rev-vdW-DF2 run on atomic I adsorbed on Si-terminated C54-TiSi2(111) precovered with 10.3 CH3 per nm², 1.36 nm² cell (remark: the surface itself rearranges; the layer rearranges into a higher form than its reference, and a lower one may exist; the layer has a lower arrangement that the search missed; may include a further rebuilding of the surface) finished: shortest I–Si bond length between adsorbate and surface = 2.77 Å